{"formula": "one Au atom on free-standing 1H-MoS2 single layer with one column of S (upper and lower) substituted by O", "xc": "r2SCAN+rVV10", "remark": "this method missed its lab check; a site away from the opening is lower", "E_bind at the most favourable binding site, free-atom reference, positive when bound [eV]": 0.94, "ΔE at the most stable site vs. bulk Au [eV]": 2.87, "energy change from an adatom on the pristine sheet to the most stable site [eV]": 0.10}
{"formula": "SiO2 on Si0.75Ge0.25(110) strained to Si", "case": "O atom (bonded to 3 Si at 1.77 to 1.81 Å; 1.8 Å from the defect's centre; 3.7 Å into the amorphous SiO2 from the interface) at a Si dangling bond (backed by three O) (charge +1; 4.0 Å into the amorphous SiO2 from the interface) in a stack", "xc": "r2SCAN ΔSCF on HSE06 geometries", "remark": "atoms' shifts narrowly missed their lab check; one small model of the interface; atoms move off their sites", "O 1s binding energy shift relative to the average inside the defect-free amorphous SiO2 [eV]": 2.62}
{"formula": "amorphous GaZnO_x (Ga/Zn = 1/1)", "case": "Zn atom (bonded to 4 O; 2.48 Å from the defect) at an O vacancy (charge 0; the missing O was bonded to 1 Ga and 3 Zn; nearest metals Zn at 1.5 Å, Ga at 1.7 Å, Zn at 1.8 Å, Zn at 2.5 Å and Ga at 3.3 Å)", "xc": "LAK on r2SCAN geometries", "remark": "such values missed their lab check; a learned potential made the glass", "zinc-67 quadrupolar coupling C_Q [MHz]": 28.9}
{"formula": "antipolar orthorhombic (Pbca) Hf0.5Zr0.5O2 with Ti on 6.25% of the cation sites", "case": "clamped to the polar phase's (111) plane at +3% biaxial strain, in its own lowest orientation, one quasi-random Hf15Zr15Ti2O64 cell", "xc": "DFT-PBEsol", "remark": "not checked against measurements", "smallest of the three pseudocubic lattice parameters [Å]": 5.062, "bpc (apc ≤ bpc ≤ cpc) [Å]": 5.101, "largest of the three pseudocubic cell lengths [Å]": 5.287}
{"formula": "tetragonal tungsten silicide WSi2", "sg": "I4/mmm, No. 139", "case": "solute Al atoms, chemical potentials bounded by the elemental phases or spontaneous vacancy formation, competing compounds not considered", "xc": "DFT-r2SCAN", "remark": "not checked against measurements; may not be converged with the cell's size; this route is in doubt", "equilibrium Ea for interstitial diffusion from the ground-state site, W-rich [eV]": 7.44, "equilibrium Ea for interstitial diffusion from the ground-state site, Si-rich [eV]": 6.97}
{"formula": "Rh adatom on Ir(111)", "case": "unreacted with the surface", "xc": "RPBE", "remark": "the same calculation in r2SCAN+rVV10 missed its lab check", "energy released on adsorbing a free atom from vacuum (positive if exothermic) [eV]": 3.97}
{"formula": "hydroxylated monoclinic HfO2(001) surface with a bridging OH density of 7.6 nm⁻²", "case": "reaction O-H* + ZrCp(NMe2)3 → O-Zr(C5H5)(NMe2)2* + HNMe2 (first ligand exchange), 1.06 nm² supercell", "xc": "RPBE//r2SCAN+rVV10", "remark": "r2SCAN+rVV10 missed its lab check on barriers; a lower path may exist; crowded by its periodic images; includes a rearrangement after desorption", "overall energy barrier including desorption (largest rise from any state to a later one) [eV]": 2.13}
{"formula": "gaseous SiHCl2SiCl2", "xc": "ωB97M-V//ωB97X-D3(BJ)", "remark": "not checked against measurements", "adiabatic electron affinity (EA_a) [eV]": 3.08}
{"formula": "amorphous InGaZnO4 of low density (5.53 g/cm³)", "case": "O atom (bonded to 2 Ga; to 2 Ga and 1 Zn without the defect; 3.78 Å from the defect) at interstitial H (charge -1; as a hydroxyl; nearest metals Ga at 2.4 Å, In at 2.8 Å, In at 2.8 Å, Ga at 2.9 Å and Zn at 2.9 Å)", "xc": "DFT-r2SCAN", "remark": "such values missed their lab check; a learned potential made the glass; it may ionize in a larger cell; metals trap two of the electrons, and in HSE06 such forms are almost never as stable as charge +1; includes a lasting rearrangement of the glass", "NQCC C_Q for ¹⁷O [MHz]": 5.70, "asymmetry parameter of the nuclear quadrupole interaction": 0.73}
{"formula": "elementary step TiBr2* → TiBr* + Br* at the N/Ti-terminated (100) surface of TiN", "xc": "rev-vdW-DF2", "Ti–Br distance in the transition state, breaking bond [Å]": 4.13, "TS imaginary mode frequency with a frozen slab (absolute value) [1/cm]": 23, "net QTAIM charge on the adsorbate in the transition state [e]": -0.34, "zero-point vibrational energy correction to the forward reaction barrier [eV]": -0.02}
{"formula": "bare Pt(111)", "case": "reaction AcOH → C2H3O2* + H* (by C-H scission; AcOH = acetic acid), 1.07 nm² cell", "xc": "optB88-vdW//r2SCAN+rVV10", "remark": "not checked against measurements; its electronic state is in doubt", "E(adsorbed products) − E(separated reactants), with the surface annealed [eV]": -0.54}
{"formula": "zinc-blende InAs", "sg": "F-43m", "case": "Ti on In's site, charge +1, no free-carrier scattering, 1e20 defects/cm³", "xc": "PBEsol (partly with r2SCAN force constants) + T-matrix and Boltzmann transport", "remark": "the same calculation in r2SCAN missed its lab check on dopants that give free carriers; the defect's scattering is probably a little low; the host's gap nearly or wholly closes in this functional", "phonon heat conductivity at a temperature of 200 K [W/(m K)]": 17.7, "phonon heat conductivity at a temperature of 400 K [W/(m K)]": 9.65, "phonon heat conductivity at a temperature of 600 K [W/(m K)]": 6.46}
{"formula": "freestanding Hf0.5Zr0.5O2 membrane with (210) faces and 12 cation layers, derived from the antipolar orthorhombic Pbca polymorph", "case": "indices based on a 10.0 × 5.2 × 5.1 Å unit cell, layered Hf/Zr ordering, bare surfaces", "xc": "r2SCAN on r2SCAN+rVV10 geometries", "remark": "not checked against measurements", "surface energy (mean of both faces) [J/m2]": 1.72, "relative energy with the bulk monoclinic (P21/c) phase set to zero [meV per cation]": 369.4, "parent-crystal ΔE vs. bulk monoclinic (P21/c) [meV per cation]": 41.3, "absolute electrostatic potential energy difference between the vacuum regions on either side of the slab [eV]": 0.19}
{"formula": "elementary step NHCHCHNH* → NHCHCHN* + H* at the Al/Ni-terminated (110) surface of NiAl", "xc": "optB88-vdW//rev-vdW-DF2", "remark": "the same calculation in rev-vdW-DF2 missed its lab check", "intrinsic activation energy of the surface step, from the adsorbed reactant [eV]": 0.93, "transition-state energy relative to the gas-phase reactant [eV]": -1.30}
{"formula": "OH-terminated α-cristobalite SiO2(101) with 4.9 single Si-OH groups per nm²", "case": "band of the bend of OH bonded to Hf (mixed with the Hf-O stretch of OH bonded to Hf; bend of OH bonded to Hf and Si; one mode per cell) at the reacting site after the step Hf-O-H* + SiCl4 → Hf-O-SiCl3* + HCl (earlier: HfCl4 binds at O-H and loses Cl as HCl, then H2O replaces the grafted group's Cl with OH, releasing HCl (three times)), 1.6 nm² surface cell", "xc": "r2SCAN+rVV10", "remark": "not checked against measurements; the product may have lower forms; less sure, as it couples to atoms that were held", "IR band intensity per simulation cell (electric field along the surface normal) [km/mol]": 15}
{"formula": "SiH4 adsorbed on 4H-SiC(0001) with monolayer H termination of the top Si atoms", "case": "non-dissociative adsorption, θ = 1.02 nm⁻²", "xc": "r2SCAN+rVV10", "deformation energy of the surface [eV]": 0.00, "adsorbate preparation energy [eV]": 0.00, "interaction energy of the deformed adsorbate and surface [eV]": -0.13, "non-local dispersion part of the adsorption energy [eV]": -0.10, "adsorption-induced change in zero-point energy [eV]": 0.02, "highest-frequency harmonic mode of the adsorbate [1/cm]": 2237}
{"formula": "antipolar Pbca-HfO2 with 6.25% of the host cations replaced by titanium", "case": "-1% biaxial strain relative to the polar phase's (001) plane, lowest-energy orientation for this phase, one Hf30Ti2O64 SQS cell", "xc": "DFT-PBEsol", "remark": "not checked against measurements", "total energy relative to the ferroelectric orthorhombic (Pca2_1) film [meV per formula unit]": -20.4}
{"formula": "In_Se in free-standing monolayer 2H-MoSe2", "xc": "dielectric-dependent range-separated hybrid r2SCAN", "thermodynamically stable charge state with the Fermi level at mid-gap [e]": 0.00, "maximum stable charge state [e]": 1, "stable charge state, min. [e]": -1}
{"formula": "bare Ru(0001)", "case": "reaction HfCp(NMe2)3 → C11H22HfN3* + H* (by C-H scission; HfCp(NMe2)3 = (cyclopentadienyl)tris(dimethylamido)hafnium) at a full inhibitor layer of hexafluoroacetylacetone (enol) (bound by Hhfac → C5HO2F6* + ½ H2; 2.5 per nm²), less one molecule per cell,, 1.57 nm² cell", "xc": "optB88-vdW//r2SCAN+rVV10", "remark": "not checked against measurements", "transition-state energy relative to the separated reactants [eV]": -1.49, "reaction barrier from the adsorbed state [eV]": 0.80, "ETS(inhibited) − ETS(uninhibited), each at its best site [eV]": 0.68}
{"formula": "HBr-adsorbed anatase TiO2(101) (3.4 HBr/nm², initially bare)", "case": "1.16 nm² supercell", "xc": "r2SCAN+rVV10", "change in the vacuum level from the unmodified surface, with potentials aligned deep in the slab [eV]": 0.75}
{"formula": "dissociative electron capture by gaseous MnOCl to give MnCl + O⁻", "xc": "PBE0-D3(BJ)//ωB97X-D3(BJ)", "remark": "not checked against measurements", "thermodynamic threshold (T = 0 K) [eV]": 2.57}
{"formula": "the reaction CCHNC* → CHC* + CN* on Ni(111)", "xc": "harmonic transition-state theory on RPBE//rev-vdW-DF2", "log10(k1/s⁻¹), forward step, T = 200 °C": 0.9, "log10(k1/s⁻¹), forward step, T = 300 °C": 3.2, "log10(k1/s⁻¹), forward step, T = 400 °C": 4.8, "log10 of the reverse rate constant in s⁻¹ at 300 °C, per site at unit coverages": 3.8}
{"formula": "indium phosphide InP", "case": "oxygen interstitial, charge-neutral", "xc": "HSE06 (partly with r2SCAN force constants) + T-matrix and Boltzmann transport", "remark": "the same calculation in r2SCAN missed its lab check; rough, as an atom is too loosely held to be harmonic", "critical defect concentration for a 10% drop in κL at room temperature [cm⁻³]": 2.5e+18, "critical defect concentration for a 50% drop in κL at room temperature [cm⁻³]": 4.3e+19}
{"formula": "Ga2O3 in the amorphous phase", "case": "O atom (bonded to 3 Ga; 2.79 Å from the defect) (the higher in shift of 2 such) at interstitial H (charge -1; as H on metal; nearest metals Ga at 1.5 Å, Ga at 2.3 Å, Ga at 3.0 Å, Ga at 3.4 Å and Ga at 3.5 Å)", "xc": "DFT-r2SCAN", "remark": "not checked against measurements; a learned potential made the glass; usually not the lowest form at this charge; includes a lasting rearrangement of the glass; without the cell's charged background, about 0.2 eV higher per unit of positive charge; with the core hole its sign may differ", "initial-state O 1s core-level binding energy shift relative to the O average in the defect-free film [eV]": 0.29, "defect-induced initial-state shift in the O 1s binding energy of the same atom [eV]": -0.07}
{"formula": "Cu2O(100) with 5.6 bridging OH per nm² (a model of copper's native oxide)", "case": "reaction OH* + EtOH → OEt* + H2O (EtOH = ethanol), 1.43 nm² cell, gas at 10 Pa", "xc": "transition-state theory on optB88-vdW//r2SCAN+rVV10", "remark": "not checked against measurements", "Ea for desorption of the gaseous product (Arrhenius, 250 °C) [eV]": 0.31, "log10 k_des (k_des in s⁻¹) for the gaseous product at 250 °C": 12.8}
{"formula": "CH3 on a clean germanium (100) surface, p(2×2) reconstruction with asymmetric (buckled) dimers", "case": "non-dissociative adsorption, θ = 0.78 nm⁻²", "xc": "HSE06-D3//r2SCAN+rVV10", "remark": "the same calculation in r2SCAN+rVV10 missed its lab check", "adsorption energy (negative if bound) [eV]": -2.52}
{"formula": "bare Si(100), with buckled dimers (p(2×2))", "case": "surface Si atom (bonded to 3 Si, and to Si of the adsorbate; 0.3 Å below the adsorbate-free surface's top heavy atom) beside reacted SiMe2Cl2 (split into C2H6ClSi (on Si) and Cl (on Si)), coverage 0.85 per nm²", "xc": "r2SCAN on r2SCAN+rVV10 geometries", "remark": "other products may be lower", "ground-state QTAIM charge of Si [e]": 0.10, "q_Bader(Si) with the core hole (hole charge included) [e]": -1.47}
{"formula": "aqueous equilibrium [CeCl(H2O)7]²⁺ + Cl⁻ ⇌ [CeCl2(H2O)7]⁺", "xc": "ωB97M-V/SMD//B3LYP-D4 with no outer waters", "remark": "this method missed its lab check; the method's mean absolute error on like measurements is 8.1 log units", "log₁₀ K_bind (25 °C)": 4.1, "standard reaction Gibbs energy at 25 °C [kJ mol⁻¹]": -23.5}
{"formula": "the gas-phase dissociative electron attachment e⁻ + InBr3(C2H4) → InBr2(C2H4)⁻ + Br", "xc": "ωB97M-V//ωB97X-D3(BJ)", "remark": "not checked against measurements", "thermodynamic threshold (T = 0 K) [eV]": 0.17}
{"formula": "equilibrium in water between reactants [Sb(OH)6]⁻ + HF and products [SbF(OH)5]⁻ + H2O", "xc": "ωB97M-V/SMD//B3LYP-D4 with 12 explicit outer waters", "remark": "not checked against measurements, and ωB97M-V/SMD's mean absolute error on binding constants is 1.8 log units", "log K at 25 °C": 4.1, "standard reaction Gibbs energy at 25 °C [kJ mol⁻¹]": -23.2}
{"formula": "tetragonal (P42/nmc) ZrO2 with uncompensated vacancies on 3.12% of the O sites", "case": "clamped to the polar phase's (001) plane at -2% biaxial strain, in its own lowest orientation, Zr32O62 cell", "xc": "r2SCAN+rVV10", "ρ [g/cm^3]": 6.196, "effective infrared-active mode frequency [1/cm]": 241}
{"formula": "interstitial-type H defect near the interface of a monoclinic ZrO2(001) layer on non-crystalline SiO2", "case": "amorphous SiO2 layer, 0.9 Å away from interface 1, bonded to 1 oxygen when the charge is +1 and to 1 silicon when it is -1", "xc": "HISS", "remark": "one site in one model; a metastable level in HSE06; includes a wider rearrangement of the stack; the H stays a proton, with its electrons on the stack's own atoms; the same calculation in HSE06 missed its lab check", "trap energy above the monoclinic ZrO2 valence band, 0/-1 transition [eV]": 3.77}